At the HSE06 on r²SCAN geometries level, an O atom (bonded to 3 Ga; 3.59 Å from the defect) at an O vacancy holding one H (charge -1; as H on metal; the missing O was bonded to 1 In and 2 Ga; nearest metals In at 1.9 Å, Ga at 2.0 Å, Ga at 2.8 Å, Ga at 3.5 Å and Ga at 3.6 Å) in amorphous In-Ga mixed oxide with a molar In-to-Ga ratio of 1:5 (remark: such values missed their lab check; a learned potential made the glass; it may ionize in a larger cell; metals trap two of the electrons, and in HSE06 such forms are almost never as stable as charge +1) shows a quadrupole coupling C_Q of ¹⁷O of 5.45 MHz.

According to r²SCAN, an O atom (bonded to 3 Ga and 1 Zn at 1.85 to 2.04 Å) in amorphous Ga-Zn oxide (Ga:Zn = 5:1) (defect-free, quenched sample 4) (remark: such values missed their lab check; a learned potential made the glass; the sign means little, as η is near 1) has a quadrupole coupling C_Q of ¹⁷O of -2.97 MHz and a field-gradient asymmetry η of 0.94.

At the r²SCAN level, an O atom (neighbours In at 2.05 Å (which has 5 O), In at 2.09 Å (6 O), In at 2.19 Å (6 O); 2.94 Å from the defect) at an O vacancy (charge 0; the missing O was bonded to 1 In, 2 Ga and 1 Zn; nearest metals Ga at 1.6 Å, Ga at 1.6 Å, In at 2.2 Å, Zn at 2.4 Å and In at 3.7 Å) in amorphous InGaZnO_x (In/Ga/Zn molar ratio 2/1/1) (remark: such values missed their lab check; a learned potential made the glass) shows a quadrupole coupling C_Q of ¹⁷O of 3.62 MHz and a field-gradient asymmetry η of 0.78.

According to LAK on r²SCAN geometries, an O atom (neighbours Ga at 1.84 Å (which has 4 O), Zn at 1.93 Å (4 O), Zn at 2.03 Å (5 O), Zn at 2.04 Å (4 O); 3.05 Å from the defect) at interstitial H (charge -1; as H on metal; nearest metals Zn at 1.7 Å, Zn at 1.8 Å, Zn at 2.9 Å, Zn at 3.0 Å and Ga at 3.1 Å) in amorphous Ga-Zn oxide (Ga:Zn = 1:5) (remark: such values missed their lab check; a learned potential made the glass; usually not the lowest form at this charge) has a quadrupole coupling C_Q of ¹⁷O of 2.69 MHz and a field-gradient asymmetry η of 0.73.